Calculated properties

LiBeAs (space group P4/nmm); DFT (r2SCAN); m* of holes parallel to the (001) plane: 0.25 m_0; effective hole mass along the crystallographic c axis: 0.83 m_0
Rb3PaNp3S8 (space group R-3m); r2SCAN+rVV10; abs(m_spin) on Pa (SOC): 0.86 μ_B; abs(m_spin) on Np (SOC): 3.50 μ_B; total spin moment M_spin with spin–orbit coupling (SOC): 12.54 μB per formula unit